1. In2SbBi (space group #99), at 6 GPa: LAK density of states at the Fermi level 0.326 states/eV per atom